First-principles data

* Ba3Pt7Cu2 in R-3m, neutral copper vacancy defect (Vac(Cu)), 36-atom supercell: r²SCAN+SOC density of states within about 0.4 eV of the Fermi level 0.433 states/eV per atom
* TiNb2Ru3(11-20) in P-3m1, 8.8 Å thick film: GGA-PBEsol work function 4.53 eV
* silicon carbide (SiC) in P3m1, chlorine substituting for carbon (Cl(C)) (site 2 of 5), 1 of 20 replaced: PBEsol+D3(BJ) (remark: doubtful: it includes the strain energy of another functional's geometry) substitution energy 3.68 eV
* Pd4Au3Sn in I4/mmm: r²SCAN+D3(BJ) (remark: doubtful: it includes the strain energy of another functional's geometry) formation energy -0.30 eV/atom
* Mg2Ge2Sb3As in C2: GGA-PBEsol formation energy -0.07 eV/atom
* Hf3Se in Cmcm, zirconium substituting for hafnium (Zr(Hf)) (15-fold site), 1 of 18 replaced: r²SCAN density of states within about 0.4 eV of the Fermi level 0.595 states/eV per atom
* HfMoSi(10-10) in P-62m, 12.1 Å thick film: r²SCAN+SOC (remark: doubtful: it includes the strain energy of another functional's geometry) surface energy 2.49 J/m2
* ScV4Ru5 in P4/mmm, (110) surface, 6.4 Å film: HISS calculated band gap 0.00 eV
* Ni2CuAl in R-3m, silver substituting for nickel (Ag(Ni)) (next to 3 Al and 9 Ni), 25% Ag-doped: r²SCAN (remark: doubtful) density of states within about 0.4 eV of the Fermi level 0.675 states/eV per atom
* Heusler TiNi2Sn(110), 4.3 Å thick film: HSE06 density of states within about 0.2 eV of the Fermi level 0.577 states/eV per atom
* PdTl2Br2Cl4(101) in I4/mmm, 11.3 Å thick film: HSE06 calculated band gap 1.99 eV
* Ca2Rh in Fm-3m, (111) surface, 11.8 Å film: HSEsol (remark: doubtful: it includes the strain energy of another functional's geometry) surface energy 0.60 J/m2
* V3NiPt in Cmcm: GGA-PBEsol formation energy -0.33 eV/atom
* CuAlSeTe in I212121, Sb substituting for Se, 1 in 8: PBEsol+D3 (remark: doubtful: it includes the strain energy of another functional's geometry) substitution energy 1.75 eV
* Hf3BSe3(010) in P2_1/m, 5.3 Å thick film: GGA-PBEsol density of states within about 0.2 eV of the Fermi level 0.581 states/eV per atom
* ScHf2Zn3 in P4/mmm: r²SCAN lattice constant a 3.287 Å, lattice constant c 9.924 Å, density 9.261 g/cm³, mean distance to the nearest neighbour 2.851 Å, mean distance from Hf to its 8 nearest neighbours 2.849 Å
* SrBi2O6 in P-31m: r²SCAN hole mass (harmonic mean over directions) 3.844 m_e
* VMo2(001) in C2/m, 4.4 Å thick film: GGA-PBEsol density of states within about 0.2 eV of the Fermi level 1.387 states/eV per atom
* HfTa2Ge2 in P4/mbm: r²SCAN density of states within about 0.4 eV of the Fermi level 0.300 states/eV per atom
* Pu2ZnGa3 in R-3m: PET-OMat-S (machine-learned potential) transverse speed of sound in a polycrystal 1.805 km/s, elastic Debye temperature 223.1 K
* GeGa4Se7 in Pc, neutral gallium vacancy defect (Vac(Ga)) (site 1 of 4), pure-element reservoirs, 48-atom supercell: r²SCAN formation energy 3.29 eV
* TaMoSi(10-10) in P-62m, 11.9 Å thick film: r²SCAN mean distance to the nearest neighbour 2.547 Å, distance between the film's outermost nuclei 10.30 Å, shortest distance between two atoms 2.424 Å
* TiTaW4 in Cmmm, (100) surface, 6.7 Å film: HSE06 work function 4.89 eV
* CsYMnBr6 in P312: HISS (remark: doubtful) hole mass (harmonic mean over directions) 3.487 m_e
* CrB-type manganese monoboride, lutetium substituting for manganese (Lu(Mn)), 25% Lu-doped: r²SCAN+rVV10 density of states within about 0.4 eV of the Fermi level 0.436 states/eV per atom, spin polarisation near the Fermi level -12.98 %, net spin moment of the cell 7.797 μB, largest spin moment on one atom 3.009 μB
* TaMoN in P4/nmm, platinum substituting for molybdenum (Pt(Mo)), 1 of 8 replaced: r²SCAN lattice constant a 3.042 Å, lattice constant c 8.039 Å, mean distance from the doped site to its nearest neighbour 2.580 Å, change in volume per atom 0.505 %
* Mo3Cr in P4/mmm: r²SCAN formation energy 0.12 eV/atom
* SrRh6SiAs3 in P-6m2, neutral interstitial rhodium (Rh(i)), pure-element reservoirs, 33-atom supercell: AM05 (remark: doubtful: it includes the strain energy of another functional's geometry) formation energy 4.00 eV
* Cr6N2AsP in I-42m: GGA-PBEsol (remark: doubtful) bulk modulus 232 GPa
* TaTiNb4Ge4 in P4/m: PET-OMAD-S (machine-learned potential) volume 16.2 Å³/atom
* rock salt magnesium selenide in Fm-3m, bismuth substituting for selenium (Bi(Se)), 1 of 27 replaced: r²SCAN+D3(BJ) net spin moment of the cell 1 μB, largest spin moment on one atom 0.312 μB
* Sn2Ge3Se4Te(010) in Cm, 4.1 Å thick film: HSE06 surface energy 0.15 J/m2